Simulation summary

[r2SCAN+rVV10 with HSE06 band edges] CdZnTe2(112) [zincblende (110)] deposited on AlSb(110) (remark: not checked against measurements): valence band discontinuity ΔEv (positive if higher in CdZnTe2) = -0.38 eV, conduction band discontinuity ΔEc (positive if higher in CdZnTe2) = -0.40 eV
[r2SCAN+rVV10 with HSE06 band edges] ferroelectric orthorhombic ZrO2(110) contacted by TiAlN2(001) [rock salt (100)] (remark: this method failed a lab check: a barrier's change between two metals on one substrate): n-type SBH = 1.16 eV, p-type SBH = 4.34 eV
[r2SCAN+rVV10] film of HfSiO4(110) on WC(10-11) (remark: this method missed its lab check): total (electronic + ionic) out-of-plane dielectric constant of the film = 11.4
[r2SCAN] PtGa2/AlSb(001): interface energy E_int = 0.42 J/m²
[r2SCAN with HSE06 band edges] Pd3B/AlSb(001) (remark: this method failed its lab check): n-type SBH = 1.02 eV, p-type SBH = 0.56 eV
[r2SCAN+rVV10] film of TiC(100) on CdTe(100): shortest nearest-neighbor distance across the interface = 2.39 Å, interface dipole potential = -0.41 eV
[r2SCAN with HSE06 band edges] ZrVSi/Si(110) (remark: this method failed its lab check): n-type SBH = 0.29 eV, p-type SBH = 0.83 eV
[r2SCAN+rVV10] film of MgNb2O6(100) on Ca2SiO4(010): ideal work of separation = 1.89 J/m², shortest nearest-neighbor distance across the interface = 1.88 Å, interface dipole potential = 0.07 eV
[r2SCAN+rVV10 with HSE06 band edges] Pd(111) on InTaO4(−111) (wolframite structure): n-type SBH = 2.51 eV
[r2SCAN with hybrid band edges] amorphous Si0.9Sc0.1O1.95 on a GaN substrate (remark: a learned potential made the glass; this method failed a lab check: barrier for electrons): electron injection barrier = 3.932 eV
[r2SCAN with HSE06 band edges] ScNi on Si(111) (remark: this method failed its lab check): n-type SBH = 0.18 eV, p-type SBH = 0.94 eV
[r2SCAN+rVV10] film of AlGaAs2(001) [zincblende (100)] on ZnCr2O4(100): shortest nearest-neighbor distance across the interface = 1.90 Å, interface dipole potential = -0.81 eV
[r2SCAN with HSE06 band edges] Ca/CdS(0001) (remark: this method failed a lab check: a barrier's change between two contacts on one III–V crystal; this method failed a lab check: a barrier's change between two nitrides or other such compounds on Si or Ge): n-type SBH = -0.69 eV, p-type SBH = 2.85 eV
[r2SCAN+rVV10] Cmcm ZrSi2(001) on P63/mmc CuScO2(10-10) (remark: this method failed a lab check: work of separation): ideal work of separation = 1.25 J/m²
[r2SCAN+rVV10 with HSE06 band edges] InGaSb2(100) [zincblende (110)] deposited on Bi2Al4O9(010): valence band discontinuity ΔEv (positive if higher in InGaSb2) = 3.01 eV, conduction band discontinuity ΔEc (positive if higher in InGaSb2) = -0.74 eV
[r2SCAN+rVV10] film of TmTl(110) on Tb(10-11): ideal work of separation = 2.04 J/m², shortest nearest-neighbor distance across the interface = 3.00 Å, work function of TmTl minus that of Tb = 0.62 eV
[r2SCAN with HSE06 band edges] PdSb/GaAs(001) (remark: this method failed its lab check): n-type SBH = 0.78 eV, p-type SBH = 0.45 eV
[r2SCAN] crystalline Re/amorphous Al2O3 gate stack, with 4.5 interfacial O atoms per nm² (remark: a learned potential made the glass): metal work function after separation from the dielectric = 5.262 eV, W_sep (unrelaxed) = 1.344 J/m²
[r2SCAN+rVV10 with HSE06 band edges] InP(110) deposited on AgGaSe2(101): valence band discontinuity ΔEv (positive if higher in InP) = 0.02 eV, conduction band discontinuity ΔEc (positive if higher in InP) = 0.01 eV
[HSE06+SOC] Ge/Ga0.375Al0.625As grown on Ge(110): valence band discontinuity ΔEv (positive if higher in Ge) = 0.996 eV, calculated band gap Eg of Ge = 0.716 eV, calculated band gap Eg of Ga0.375Al0.625As = 1.950 eV
[r2SCAN+rVV10] Pt3Sn(111)/Al2O3(01−12) (corundum type) stack (remark: this method failed a lab check: a work of adhesion's change between two substrates): ideal work of separation = 1.23 J/m², W_adh (upper limit 2 × metal surface energy) = 1.23 J/m², contact angle = 106 °
[r2SCAN] ScSi on GaAs(110): interface energy E_int = -0.38 J/m²
[r2SCAN+rVV10 with HSE06 band edges] W(110)/zircon-type YPO4(100) stack: n-type SBH = 3.43 eV
[r2SCAN] Sb3Sc/amorphous HfSiO4 gate stack (remark: a learned potential made the glass; this method failed a lab check: effective work function on HfO₂): effective work function (EWF) = 3.962 eV